Computed values

Compound, Symmetry, Case, Theory, Remark, Result, expt.
Pd, -, ε_biax = -1% in the (001) plane, GFN1-xTB (tight binding), -, "strain energy Es -0.147 meV per atom; average in-plane normal stress (+ tensile, − compressive) -0.169 GPa", -
Ba3HfSn2O9 (barium hafnium tin oxide), P4/mmm, -, SevenNet-l3i5 (machine-learned potential), without LO-TO splitting, top zone-centre optical mode 682 cm-1, -
W2N, R-3m, -, PET-OMAD-S (machine-learned potential), -, E_f -0.3 eV per atom, W2N (Fm-3m): formation enthalpy = -71.9 kJ/mol
Cs2YAgCl6 (cesium yttrium silver chloride), Fm-3m, -, PET-OMAD-S (machine-learned potential), -, volume 30 Å^3/atom, -
Pb2SeTe, -, 2D slab, r²SCAN+rVV10, -, valence band maximum below the vacuum level 4.5 eV, -
MoS2 (molybdenum sulfide), -, "2D slab, in-plane strain: -0.8%, biaxial", DFT-PBE, -, "strain energy Es 2.011 meV per atom; average in-plane stress σ2D (+ tensile, − compressive) -1.402 N/m", -
anatase-type ZrO2, -, -, DFT-PBEsol, without LO-TO splitting, top zone-centre optical mode 616 cm-1, "ZrO2 (monoclinic, P21/c): highest zone-centre phonon = 757 cm⁻¹ (highest Raman-active mode, Raman spectroscopy)"
InFeNP, Pmm2, -3% biaxial strain in the (001) plane, DFT-r2SCAN, -, calculated VBM–CBM gap 0.0 eV, -
intermetallic MgIn, P4/mmm, ε_biax = -1% in the (110) plane, revTPSS, -, calculated VBM–CBM gap 0.0 eV, -
MgCdTe2, R3m, "-3% biaxial strain in the (0001) plane, other dimensions held", DFT-PBEsol, without LO-TO splitting, top zone-centre optical mode 273 cm-1, -
K2BaGeO4, C2, at the lattice parameters of K2PbGeO4, DFT-HSE06, -, calculated VBM–CBM gap 4.5 eV, -
Lu3NiO6 (lutetium nickel oxide), Cmc21, -, PBE+U, -, volume 12 Å^3/atom, -
intermetallic Pt4CuAl10, I4/mmm, under uniaxial strain of +2.4% in the [110] direction, DFT-PBE, -, average transverse strain -0.881 %, -
V2GaO4 (vanadium gallium oxide), Fd-3m, "+2% (110) biaxial strain, out-of-plane dimension fixed", PET-MAD-S 1.6 (machine-learned potential), -, "strain energy Es 11.78 meV per atom; average in-plane normal stress (+ tensile, − compressive) 9.065 GPa", -
Hg2CdTe3, C2, -1.2% biaxial strain in the (001) plane, DFT (LDA), -, calculated lowest direct bandgap 0.676 eV, -
intermetallic Ni2MnGa, I4/mmm, -, DFT-PBEsol, -, DOS within ~0.2 eV of EF 0.451 states/eV per atom; Fermi-surface average of vF 4.438 10⁵ m/s; spin polarization P close to the Fermi level 7.19 %; maximum spin magnetic moment on a single atom 3.117 μ_B, "Ni2MnGa (L2_1, Fm-3m): ordered moment = 2.74 μB (for Mn, extrapolated to 0 K, polarised neutron scattering)"
intermetallic MnPdNi6, P4/mmm, -, vdW-DF-C09, doubtful: it includes the strain energy of another functional's geometry, E_f 0.0 eV per atom, -
β-InSe, P63/mmc, +1.6% biaxial strain in the (0001) plane, DFT (LDA), -, volume 29 Å^3/atom, -
ZrCl4, P2/c, at 2 GPa, PBE+D3(BJ), doubtful, directional harmonic mean hole mass ⟨1/mh*⟩⁻¹ 1.395 m₀, -
MnRuGe2Si2, Cmce, -, DFT-PBE, -, total magnetic moment per atom 0.0 μB/atom, -
LaSi2NbO8, I-4m2, at the lattice parameters of YSi2NbO8, TASK, -, calculated lowest direct bandgap 3.122 eV, -
L12 TiPt3, -, -, DFT-r2SCAN, without LO-TO splitting, top zone-centre optical mode 172 cm-1, -
HfWMo2N4, C2/m, -, SevenNet-l3i5 (machine-learned potential), -, lowest zone-center optical phonon frequency (negative if imaginary) 37.20 cm-1, -
Ga4InP3As2, Cm, -, PET-OMAD-S (machine-learned potential), -, E_f -0.3 eV per atom, -
ScAl3C3 (scandium aluminum carbide), P63/mmc, -, PET-OMAD-S (machine-learned potential), without LO-TO splitting, top zone-centre optical mode 779 cm-1, -
NbS2 (niobium sulfide), P63mc, -, DFT (LDA), -, DOS within ~0.2 eV of EF 0.561 states/eV per atom, -
Zr3VN4 (zirconium vanadium nitride), Pm-3m, ε_biax = +1% in the (001) plane, DFT-PBE, -, volume 12 Å^3/atom, -
VTaCSi, R3m, +2% uniaxial strain along [0001], DFT (LDA), -, DOS within ~0.2 eV of EF 0.886 states/eV per atom; Fermi-surface average of vF 3.450 10⁵ m/s; strain energy Es 2.631 meV per atom; uniaxial normal stress (compression negative) 3.682 GPa, -
HfZr2O6, I4/mmm, -, PET-OMAD-S (machine-learned potential), -, volume 11 Å^3/atom, -
TaS2 (tantalum sulfide), -, "2D slab, in-plane strain: +4%, biaxial", LDA+SOC, -, DOS within ~0.2 eV of EF 0.777 states/eV per atom, -
Na4LiF5 (sodium lithium fluoride), I4/mmm, ε_biax = -2% in the (001) plane, PET-MAD-S 1.6 (machine-learned potential), -, "strain energy Es 4.144 meV per atom; average in-plane normal stress (+ tensile, − compressive) -3.049 GPa", -
MnFe3B4, Pm, -2% biaxial strain in the (001) plane, DFT-PBE, -, total magnetic moment per atom 0.7 μB/atom, -